{"compound": "bare Ru(0001)", "system": "Hf(NO3)4 adsorbed on a full inhibitor layer of (dimethylamino)trimethylsilane (bound by SiMe3(NMe2) → SiC5H14N* + ½ H2; 1.9 per nm²), less one molecule per cell,, 1.57 nm² cell", "method": "transition-state theory on optB88-vdW//r2SCAN+rVV10", "remark": "not checked against measurements; with estimated vibrations", "Arrhenius activation energy of molecular desorption (250 °C) [eV]": 2.54, "log10 of the rate constant of molecular desorption in s⁻¹ (150 °C)": -11.4, "log10 of the rate constant of molecular desorption in s⁻¹ (250 °C)": -5.6, "log10 of the rate constant of molecular desorption in s⁻¹ (350 °C)": -1.7}
{"compound": "outward diffusion of H at the Ni/Si-terminated NiSi(111) surface", "system": "axes b < a < c, 1.3 H atoms/nm², from its most stable site up to 2.15 Å deep to that on the surface, no tunneling", "method": "BEEF-vdW + harmonic transition-state theory on rescaled rev-vdW-DF2 geometries and vibrations", "remark": "not checked against measurements; a lower route may have been missed; almost no barrier, so only a formal rate", "log10 of the rate constant in s⁻¹ (200 °C)": 13.0, "log10 of the rate constant in s⁻¹ (300 °C)": 13.1, "log10 of the rate constant in s⁻¹ (400 °C)": 13.1}
{"compound": "InGaZnO4 (amorphous)", "system": "Ga atom (bonded to 4 O; 3.75 Å from the defect) at an O vacancy holding one H (charge -1; as H on metal; the missing O was bonded to 2 Ga and 1 Zn; nearest metals Ga at 1.6 Å, Zn at 1.6 Å, Ga at 1.9 Å, Zn at 3.6 Å and Ga at 3.8 Å)", "method": "r2SCAN", "remark": "such values missed their lab check; a learned potential made the glass; metals trap two of the electrons, and in HSE06 such forms are almost never as stable as charge +1; includes a lasting rearrangement of the glass", "quadrupole coupling C_Q of ⁷¹Ga [MHz]": 11.4, "field-gradient asymmetry η": 0.55}
{"compound": "gas-phase reaction CuCl(PF3) → CuCl + PF3", "method": "PBE0-D3(BJ)", "remark": "this method missed its lab check", "bond dissociation enthalpy at 298 K [kJ/mol]": 154.7, "reaction entropy at 298 K and 1 bar [J/(mol K)]": 151}
{"compound": "bare W(110)", "system": "C atom (in C4F3; bonded to 2 C, and to 3 W of the surface) of reacted hexafluorobutadiene (split into 3 × F (on W) and C4F3 (on W)), coverage 0.88 per nm²", "method": "RPBE ΔSCF on r2SCAN+rVV10 geometries", "remark": "not checked against measurements; other products may be lower", "core-level C 1s binding-energy shift (relative to C bonded to 2 C and F in gaseous C4F6, after adding the adsorbate-free surface's work function) [eV]": -4.99}
{"compound": "bixbyite indium sesquioxide", "space_group": "Ia-3", "system": "substitutional Li on the In site, In site with O coordination number 6 and average bond distance 2.19 Å, supercell moment 1 μB for charge +1, 0 μB for charge 0", "method": "DD-r2SCAN", "remark": "the same atoms are lower as another defect; such values missed their lab check", "vertical emission energy if radiative (electron capture at charge +1) [eV]": 1.13, "vertical photoionization energy (electron release from charge 0) [eV]": 3.17}
{"compound": "In-Ga-Zn oxide (amorphous, 1:1:2 metal atomic ratio)", "system": "In atom (neighbours O at 2.08, 2.10, 2.12 and 2.12 Å; H at 1.82 Å; nearest metal In at 3.08 Å; 1.82 Å from the defect) at interstitial H (charge -1; as H on metal; nearest metals In at 1.8 Å, In at 1.9 Å, Zn at 2.2 Å, Zn at 2.9 Å and Zn at 3.2 Å)", "method": "r2SCAN", "remark": "such values missed their lab check, which had only other elements; a learned potential made the glass; usually not the lowest form at this charge; includes a lasting rearrangement of the glass; the sign means little, as η is near 1", "quadrupole coupling C_Q of ¹¹⁵In [MHz]": 126, "field-gradient asymmetry η": 0.90}
{"compound": "clean Cu(110) surface after uptake of 16.7 Cl atoms/nm²", "system": "removal of one surface atom as CuCl(g), in-plane supercell area: 0.72 nm2", "method": "r2SCAN+rVV10", "remark": "not checked against measurements; a rebuilt layer, which a real surface needn't reach; an upper bound", "removal energy (at the easiest site found, with any ligands taken from the surface) [eV]": 3.18}
{"compound": "the gas-phase dissociative ionization e⁻ + Fe(PF3)3 → Fe(PF3)2 + PF3⁺ + 2 e⁻", "method": "r2SCAN-D4//ωB97X-D3(BJ)", "remark": "not checked against measurements", "thermochemical threshold energy at 0 K [eV]": 12.86}
{"compound": "In-Ga-Zn oxide (amorphous, 1:3:6 metal atomic ratio)", "system": "In atom (neighbours O at 2.08, 2.14, 2.16, 2.18 and 2.19 Å; nearest metal Zn at 2.93 Å; 3.89 Å from the defect) at an O vacancy holding one H (charge 0; as H on metal; the missing O was bonded to 1 In and 2 Zn; nearest metals Zn at 1.8 Å, In at 2.2 Å, Zn at 2.5 Å, Zn at 2.8 Å and Zn at 3.0 Å)", "method": "r2SCAN", "remark": "a learned potential made the glass; it may ionize in a larger cell; this form is never the stable one in HSE06", "net s spin on the atom (in its PAW sphere) [electrons]": 0.004, "net p spin on the atom (in its PAW sphere) [electrons]": 0.002, "net d spin on the atom (in its PAW sphere) [electrons]": 0.003}
{"compound": "amorphous ternary oxide containing indium and zinc in a mole ratio of 1 to 2", "system": "O atom (bonded to 2 In and 2 Zn; 3.03 Å from the defect) at interstitial H (charge -1; as a hydroxyl; nearest metals Zn at 2.5 Å, Zn at 2.5 Å, In at 2.5 Å, Zn at 2.6 Å and Zn at 2.8 Å)", "method": "HSE06 on r2SCAN geometries", "remark": "such values missed their lab check; a learned potential made the glass; metals trap two of the electrons, and in HSE06 such forms are almost never as stable as charge +1", "quadrupole coupling C_Q of ¹⁷O [MHz]": 2.66}
{"compound": "an O vacancy with added F near the interface of amorphous Al2O3 on bixbyite In2O3(001)", "system": "1.9 Å into the amorphous Al2O3 from interface 1", "method": "HSE06", "remark": "one site in one model; shallow levels aren't counted", "stable charge across the gap of bixbyite In2O3 [e]": 1}
{"compound": "RuAl(110) (clean surface)", "system": "O atom (bonded to S, and to Al of the surface) of intact adsorbed SO2, 1.00 nm⁻² coverage", "method": "r2SCAN ΔSCF on r2SCAN+rVV10 geometries", "remark": "not checked against measurements", "core-level O 1s binding-energy shift (relative to O bonded to S in gaseous SO2, after adding the adsorbate-free surface's work function) [eV]": -4.94, "initial-state part of the O 1s shift (relative to O bonded to S in gaseous SO2, after adding the adsorbate-free surface's work function) [eV]": -1.08, "final-state (screening) part of the O 1s shift (relative to O bonded to S in gaseous SO2, after adding the adsorbate-free surface's work function) [eV]": -3.86}
{"compound": "Si(100)(2×1)-F, one F atop each dimer atom", "system": "etch step F2(g) → F (on a further Ge and a further Si) + F (on a further Si), with the surface's Ge-Si parted (the first reaction of F2 near the Si-Ge back bond of (*Ge)SiF3; once the site has reacted with 2 F2; Ge in place of three of the site's Si neighbours), in-plane supercell area: 1.18 nm2", "method": "r2SCAN+rVV10", "zero-point correction to the adsorption energy before reaction [eV]": 0.02, "zero-point correction to the reaction energy (from the separated reactants to the product) [eV]": 0.07}
{"compound": "MoO2Cl2/θ-TaN(0001) with a full monolayer of NH on the next-layer N positions", "system": "molecularly adsorbed at 1.12 per nm²", "method": "r2SCAN+rVV10", "remark": "not checked against measurements; an idealized termination", "adsorption energy (negative if bound) [eV]": -0.92}
{"compound": "tetragonal barium titanium oxide", "space_group": "P4mm", "system": "substitutional C on the O site, 2c site, 2 Ti neighbors, mean distance 1.99 Å, chemical potentials giving the lowest formation energy: Δμ(C) = 0 eV, Δμ(O) = -4.55 eV (elemental references)", "method": "r2SCAN with HSE06 band edges", "remark": "the perfect host is probably unstable at 0 K; not checked against measurements", "formation energy with Fermi level at valence band top (charge -2) [eV]": 8.27}
{"compound": "the gas-phase dissociation SiClI2 → SiClI + I", "method": "ωB97M-V//ωB97X-D3(BJ)", "remark": "not checked against measurements", "bond dissociation energy at 0 K [eV]": 1.29}
{"compound": "In-Ga-Zn oxide (amorphous, 2:1:1 metal atomic ratio)", "system": "O atom (bonded to 2 In, 1 Ga and 1 Zn at 1.88 to 2.60 Å), pristine, quenched model 7", "method": "HSE06 on r2SCAN geometries", "remark": "such values missed their lab check; a learned potential made the glass; the sign means little, as η is near 1", "quadrupole coupling C_Q of ¹⁷O [MHz]": 2.65}
{"compound": "the gas-phase dissociative ionization e⁻ + SiMe2(OSiMe3)2 → CH3Si(O)(CH3)OSi(CH3)3⁺ (rearranged) + SiMe3 + 2 e⁻", "system": "parent molecule: octamethyltrisiloxane", "method": "B2GP-PLYP-D3(BJ)//ωB97X-D3(BJ)", "remark": "not checked against measurements", "thermochemical threshold energy at 0 K [eV]": 11.63}
{"compound": "monoclinic gallia", "system": "substitutional Zn on the Ga site, 4i site, CN = 4 (O), mean d = 1.85 Å", "method": "HSE06", "remark": "a lower state may be missing; not checked against measurements", "zero phonon line (electron capture at charge 0) [eV]": 3.24, "relaxation energy (electron capture at charge 0) [eV]": 1.21, "mean phonon energy (electron capture at charge 0) [meV]": 53, "lower bound on the Huang Rhys factor (electron capture at charge 0)": 22.7, "classical barrier to nonradiative capture (electron capture at charge 0) [eV]": 0.85, "emission peak if radiative (electron capture at charge 0) [eV]": 2.03}
{"compound": "sapphire (aluminium oxide)", "system": "N–N defect pair (N_O–N_O), most stable geometry for each charge state", "method": "HSE06", "remark": "the supercell may bias an open shell's anisotropy; not checked against measurements", "transition level above the valence band top at a hydrostatic volume change of -1.5% (+1/0) [eV]": 2.298, "transition level above the valence band top at a hydrostatic volume change of +1.5% (+1/0) [eV]": 2.380, "transition level above the valence band top at -2% biaxial strain in the (001) plane (+1/0) [eV]": 2.307, "transition level above the valence band top at +2% biaxial strain in the (001) plane (+1/0) [eV]": 2.208, "transition level above the valence band top at -1% strain under uniaxial stress along [100] in the most favourable orientation (+1/0) [eV]": 2.314, "transition level above the valence band top at +1% strain under uniaxial stress along [100] in the most favourable orientation (+1/0) [eV]": 2.302}
{"compound": "gaseous InCp", "method": "ωB97X-D3(BJ)", "dipole moment [D]": 0.81}
{"compound": "In-Ga-Zn oxide (amorphous, 4:1:1 metal atomic ratio)", "system": "O atom (bonded to 4 In at 2.07 to 2.38 Å), pristine, quenched model 4", "method": "HSE06 on r2SCAN geometries", "remark": "such values missed their lab check; a learned potential made the glass", "quadrupole coupling C_Q of ¹⁷O [MHz]": -3.07}
{"compound": "beta-trisilicon tetranitride", "space_group": "P63/m", "system": "C–C defect pair (C_Si–C_Si), charge +1, Cs symmetry, local vibrational mode: the 5th highest of 5, mainly a stretch of N-C, in a phonon gap", "method": "r2SCAN", "remark": "its lab check passed, but had no case like this; may lie within the host's longitudinal optical band", "isotope shift of the harmonic wavenumber (¹³C in place of ¹²C at both of the defect's C) [cm-1]": -6.4}